Computed values

## potassium hexafluorobromate (R-3, No. 148)
DFT-HSE06 results
calculated band gap: 5.13 eV